Calculated properties

## intermetallic LaYPdGa [Amm2]
DFT-r2SCAN results
mean atomic volume: 25 Å³ per atom

## copper tin sulfide (Cu3Sn2S2) [R-3m], same cell size and shape as Pd3Sn2S2
DFT-HSE06 results
calculated band gap: 0.0 eV

## intermetallic Mg2ScPt3 [P4/mmm]
DFT-HSE06 results
remark: without LO-TO splitting
highest Γ-point phonon frequency: 350 cm-1

## intermetallic TiAgIn [P63/mmc]
PBEsol+SOC results
calculated band gap: 0.0 eV